DFT results

Calculations on MgBe3TeSe3 (space group Pmn21) (carriers: holes) with HSE06 with spin-orbit coupling where it matters, at 300 K yield a HSE06 hole DOS mass of 0.80 m₀.
With DFT-r2SCAN, we obtain for Ni8Ir (space group I4/mmm) a theoretical energy band gap of 0.0 eV.